Calculated properties

K35F39 in P2/m | r2SCAN | total magnetic moment per atom: 0.00 μB/atom
Na3Fe4Sb4 in I4mm | r2SCAN | total magnetic moment per atom: 0.00 μB/atom
Rb4Cr3O11 in Cm | r2SCAN | total magnetic moment per atom: 0.00 μB/atom
Li2CoF5 in C2/c | r2SCAN | total magnetic moment per atom: 0.00 μB/atom
KAlPCl7 in R3 | PBE | total magnetic moment per atom: 0.00 μB/atom
NiTa2SeS4 in Cmcm | r2SCAN+rVV10 | total magnetic moment per atom: 0.00 μB/atom
TaNb4Se4 in I4/m | r2SCAN+rVV10 | total magnetic moment per atom: 0.00 μB/atom
Cr3Pt in Pm-3n | PBE | total magnetic moment per atom: 0.00 μB/atom